Computed values

At the PBEsol level, CsLiH2 (R3m, no. 160) shows a me* of 0.57 m_0.

At the r2SCAN+rVV10 level, Rb4Li2BiSb (Amm2, no. 38) shows a me* of 0.16 m_0.

According to SCAN+rVV10, Sc2MgSe4 (R3m, no. 160) has a me* of 1.10 m_0.

According to LMBJ, ScSn2NbO6 (Amm2, no. 38) (remark: doubtful) has a me* of 1.15 m_0.

According to vdW-DF, Cs2Li2SeTe (P4mm, no. 99) has a me* of 0.26 m_0.

According to r²SCAN, In2Ga3AsP4 (Imm2, no. 44) has a me* of 0.10 m_0.

At the PBEsol level, PbZn2HgS4 (I-42m) shows a me* of 0.80 m_0.

According to PBEsol, YAlF6 (Fm-3m, no. 225) has a me* of 0.61 m_0.